{"compound": "(V_O + N) near the interface of amorphous SiO2 with overlying monoclinic HfO2(001)", "system": "located in the monoclinic-phase HfO2, 1.5 Å off interface #1", "method": "HSE06", "remark": "one site in one model; a metastable level; includes a wider rearrangement of the stack; this method missed its lab check", "transition level above valence band of monoclinic HfO2 (+5/+4) [eV]": 0.81, "transition level above valence band of monoclinic HfO2 (+2/+1) [eV]": 2.39, "transition level above valence band of monoclinic HfO2 (+1/0) [eV]": 1.68}